First-principles data

formula; symmetry; system; method; remark; highest zone-center phonon frequency [cm-1]
BeCd3SeTe3; Cm; in the unit cell of BeZn3SeTe3; r2SCAN; without LO-TO splitting; 542